DFT results

Al₂MnNi (space group P4/mmm), -4.5% (100) biaxial strain; PBE; density of states within about 0.2 eV of the Fermi level 0.516 states/eV per atom; mean Fermi velocity 4.075 10⁵ m/s; spin polarisation near the Fermi level -18.80 %; largest spin moment on one atom 2.098 μB; energy relative to the unstrained cell 40.34 meV/atom; mean in-plane stress, positive in tension -10.65 GPa